Simulation summary

| Formula | Space group | System | expt. | Method | Theoretical E_gap [eV] |
|---|---|---|---|---|---|
| cubic MnAu2Ga | Fm-3m | +1.2% uniaxial strain along [110] | - | HSE | 0.0 |
| tetragonal ZrTi3Ag4 | P4mm | - | - | TM | 0.0 |
| YScAl2Ge2 | Pm | - | - | r²SCAN | 0.0 |
| rhombohedral lanthanum aluminate | R-3c | +2% uniaxial strain along [11-20] | unstrained LaAlO3 (perovskite, R-3c): band gap = 5.6 eV | DD-PBE0 | 5.4 |